{"compound": "Zn(C2H5)(acac) adsorbed on Pt(111)", "system": "acac: acetylacetonate", "method": "detailed balance with unit sticking on rev-vdW-DF2", "remark": "this method missed its lab check on binding energies; a bond is so stretched that an adsorbate may be little more than its pieces; a pose with a barely broken bond is lower; some starts fell apart, so it may be short-lived", "log10 of the desorption rate constant in s⁻¹ (200 °C)": -5.8, "log10 of the desorption rate constant in s⁻¹ (300 °C)": -1.3, "log10 of the desorption rate constant in s⁻¹ (400 °C)": 1.8}